First-principles data

NaGeCl3 (space group R-3), gap: G0W0, wavelength: 589, thickness: 500 by an independent-particle absorption spectrum (r2SCAN+rVV10, shifted to G0W0's gap) => theoretical absorption onset offset E_onset − E_g 0.03 eV, RI at 589 nm 1.79, birefringence Δn at 589 nm 0.039